Computed values

At the r²SCAN level, InGaZnO4 (R3m) with Al on 6.25% of the In sites (7.7×10²⁰ cm⁻³) (crystal with Ga and Zn in separate layers, periodic array of neutral dopants, at the undoped r2SCAN lattice, no spin-orbit coupling) (remark: not checked against measurements) shows a number of free carriers per dopant in the host's bands of 0.00.